Compound, Space group, Method, Remark, Result
CoCuS₄Sn, No. 74, r2SCAN+SOC, "The undoped crystal's own electrons and holes change the coefficient by 10 μV/K or more up to 10¹⁹ per cm³ at 600 K and up to 10²⁰ at 900 K, and the second set's often at heavier doping and lower temperature too. Those values, of which some even have their sign reversed, hang on the gap, and on giving electrons and holes the same relaxation time. r2SCAN usually makes a gap too narrow", undoped electrical conductivity over relaxation time at 300 K 9.7e-05 ×10¹⁸ per Ω m s; undoped electrical conductivity over relaxation time at 600 K 0.068 ×10¹⁸ per Ω m s; undoped electrical conductivity over relaxation time at 900 K 0.77 ×10¹⁸ per Ω m s
C4H6O4, P21/c, r2SCAN+rVV10, without LO-TO splitting, ω_max(Γ) 3096 cm⁻¹